Task: estimate the r2SCAN+rVV10 result for a Ni atom (in C3NiO3; bonded to 3 C, and to 3 Cu of the surface) of the adsorbed product of the step Ni(CO)4 → Ni(CO)3* + CO* on bare Cu(111) surface (adsorption density 1.14 nm⁻²) (remark: the product may have lower forms).
Answer: d(Ni–C) 1.78 angstrom, shortest Ni–Cu_surf bond distance 2.47 angstrom, distance from Ni to the farthest surface Cu atom bonded to it 2.48 angstrom and height above the topmost non-hydrogen atom of the adsorbate-free surface 2.0 angstrom